triclinic YBiCoO6 (space group P-1) by r2SCAN+U+rVV10 → volume 13.1 Å³/atom
rhombohedral MgZrN2(10-14) (space group R-3m) by r2SCAN → surface energy 1.27 J/m2
tetragonal LiBe4H4(BH4)5 (space group I-4) by r2SCAN → volume 10.0 Å³/atom
orthorhombic MoNi3As3 (space group Pbam) by r2SCAN → formation energy -0.27 eV/atom
La3LuO6 (space group P-6m2) by r2SCAN → volume 17.6 Å³/atom
orthorhombic HfTi3N (space group Pmn2_1) by r2SCAN+DMFT at 600 K with a fixed double counting, paramagnetic → paramagnet's gap by DMFT 0.0 eV, mass enhancement by DMFT 1.13, electronic heat capacity coefficient γ by DMFT, per formula unit 8.1 mJ/(mol K²), largest instantaneous local moment along one axis by DMFT 1.58 μB, paramagnet's largest lasting local moment along one axis by DMFT 0.10 μB
monoclinic CoTi2WN5 (space group C2/m) by r2SCAN → largest atomic moment 1.90 μB, magnetisation 0.00 T, size of the spin polarisation at Fermi level 0.00 %, lead of parallel spins over the best other order -21 meV per magnetic atom
monoclinic MoO2Cl(201) (space group Cm) by r2SCAN+rVV10 → surface energy 0.19 J/m2
triclinic La5Al5ThZr4O25 (space group P-1), spin polarisation off by r2SCAN → density 6.52 g/cm³, cohesive energy 7.05 eV/atom
hexagonal NaAgF2 (space group P6_3/mmc) by r2SCAN → bulk modulus 64 GPa
NiS (space group P-3m1), no spin by r2SCAN+rVV10 → formation energy -0.39 eV/atom; vs observed: NiS (α): formation enthalpy -82 kJ/mol
trigonal TiO2 (space group P-31m) by r2SCAN+U+rVV10 → net magnetic moment 0.00 μB/atom